[r2SCAN+U] orthorhombic Fr3VCl6·4H2O in #71: depth of the opposite-spin VBM below the overall VBM = 0.80 eV, CBM offset between the two spin channels = 1.26 eV
[DFT (r2SCAN)] triclinic KYbS2O8 in #2: depth of the opposite-spin VBM below the overall VBM = 0.03 eV, CBM offset between the two spin channels = 6.02 eV
[r2SCAN+U+rVV10] monoclinic Mn5CaCl12 in #12: depth of the opposite-spin VBM below the overall VBM = 0.02 eV, CBM offset between the two spin channels = 0.17 eV
[r2SCAN+U] monoclinic PuOF2 in #15: depth of the opposite-spin VBM below the overall VBM = 1.10 eV, CBM offset between the two spin channels = 1.05 eV